Computed values

Within MACE-MPA-0 (machine-learned potential), tetragonal BaO6SnSrTa (space group P4/mmm, No. 123) (m/n superlattice, m = 2, n = 2) is found to have a G_VRH of 67.93 GPa, a VRH-averaged elastic modulus E of 164.8 GPa, a C11 of 231.9 GPa, a C12 of 51.27 GPa, a C13 of 41.12 GPa and a C33 of 150.4 GPa.
monoclinic Ge4SSeTe2 (space group Pm, No. 6) was studied in GW (G₀W₀@PBEsol), where its calculated bandgap energy equals 0.54 eV.